Simulation summary

Q: What does TM give for the point defect Vac_O⁰ in Ta₂VO₆ in P-31m, #162 (supercell of 27 atoms) (remark: doubtful: the cell isn't fully relaxed)?
A: The theoretical gap between filled and empty levels is 0.170 eV.

Q: What does r2SCAN meta-GGA give for the point defect V_Te⁰ (site 2 of 3) in Pb₂Sn₂SeTe₃ in P1, #1 (supercell of 32 atoms)?
A: The theoretical gap between filled and empty levels is 0.136 eV.

Q: What does GAM give for the point defect Al_In (site 4 of 6) in In₆GaAs₂Sb₅ in R3m, #160 (4.17% Al doping)?
A: The theoretical gap between filled and empty levels is 0.000 eV.

Q: What does DFT (PBEsol) give for Hg₂ZnSTe₂ in Cm, #8 (remark: doubtful: the k-points may have missed a band edge, or a crossing of bands)?
A: The theoretical gap between filled and empty levels is 0.061 eV.

Q: What does mBEEF give for Zn₄In₄PO₉ in Cm, #8 (pair in the far arrangement)?
A: The theoretical gap between filled and empty levels is 0.000 eV.

Q: What does vdW-DF-C09 give for the point defect V_Nb⁰ in niobium oxytribromide in P-42₁m, #113 (supercell of 40 atoms)?
A: The theoretical gap between filled and empty levels is 0.515 eV.

Task: estimate the HSE06 hybrid DFT result for the point defect Ge_Sn in Ba₄PbSn₃O₁₂ in Im-3m, #229 (substituted fraction x = 1/6).
Answer: theoretical gap between filled and empty levels 1.301 eV

Task: estimate the mBJ result for the point defect V_Nb⁰ (site 6 of 6) in Ta₂Nb₆AsP₇ in Pm, #6 (supercell of 32 atoms).
Answer: theoretical gap between filled and empty levels 0.000 eV